Computed values

With transition-state theory on optB88-vdW//r2SCAN+rVV10 (no better than guessing on published processes), we obtain for the initial uptake of tricarbonyl(trimethylenemethane)ruthenium after the inhibitor bis(dimethylamino)dimethylsilane (100 Pa; a full layer wherever it stays) on clean Ru(0001) versus OH/NH-terminated β-Si$_3$N$_4$(0001) (6.0 and 6.0 nm⁻², respectively) (precursor at 10 Pa) (remark: r2SCAN+rVV10 missed its lab check on sticking probabilities; first steps on ideal surfaces, not a film's selectivity; the slab has a lower form; this approach missed its lab check on selectivity; uptake on Ru(0001) may be too high; uptake on hydroxylated Si3N4 may be too high) a log10 of the uptake rate ratio, Ru(0001) versus hydroxyl-terminated Si$_3$N$_4$, 150 °C of 8.5, a log10 of the uptake rate ratio, Ru(0001) versus hydroxyl-terminated Si$_3$N$_4$, 250 °C of 6.8 and a log10 of the uptake rate ratio, Ru(0001) versus hydroxyl-terminated Si$_3$N$_4$, 350 °C of 5.6.